Compound  Space group  Method  Formation energy per atom [eV/atom]
CsTl3Br8  P-3m1, trigonal  r2SCAN+rVV10  -0.83